Ni$_{2}$AgCu$_{3}$ in P4/mmm, no. 123
functional: r2SCAN+rVV10
N(E) within ~0.2 eV of E$_{F}$: 0.841 states/eV per atom

ordered Hf$_{0.25}$Zr$_{0.75}$S$_{0.25}$Te$_{1.75}$ in P3m1, no. 156, -1.6% (0001) biaxial strain
functional: HSE06+D3(BJ)
N(E) within ~0.4 eV of E$_{F}$: 0.190 states/eV per atom

ordered Mg$_{0.5}$Zn$_{0.5}$O in I-42d, no. 122, -0.75% (001) biaxial strain
functional: GGA-PBEsol
lowest optical phonon frequency at Γ (imaginary shown as negative): 146.9 cm^-1
relative permittivity ε$_{r}$ (electronic contribution, averaged over directions): 3.761
n$_{∞}$ (orientational average): 1.939

Ba3Nb2HfO9 in P-3m1
functional: GGA-PBEsol
N(E) within ~0.4 eV of E$_{F}$: 0.233 states/eV per atom